GaSb, substitutional Cd impurity at the Ga site
functional: DFT-HSE06
dNN(Cd–Sb) at q = 0: 2.72 Å
Δr(Cd) from the lattice site, q = 0: 0.00 Å
dNN(Cd–Sb) at q = -1: 2.71 Å
Δr(Cd) from the lattice site, q = -1: 0.01 Å